Simulation summary

compound  system  theory  remark  ¹⁷O quadrupolar coupling constant C_Q [MHz]
amorphous InGaZnO4 of low density (5.24 g/cm³)  O atom (bonded to 3 In at 2.05 to 2.13 Å), defect-free, quenched sample 8  r2SCAN with semicore states  such values missed their lab check; a learned potential made the glass  5.65